Computed values

NbPd2 in No. 71, (Nb_Pd + Pd_Nb) defect complex, charge: 0 by r2SCAN => energy cost of swapping two nearby atoms 1.34 eV
Ga2GeO5 in No. 63, (Ga_Ge + Ge_Ga) defect complex, charge: 0 by r2SCAN => energy cost of swapping two nearby atoms 0.26 eV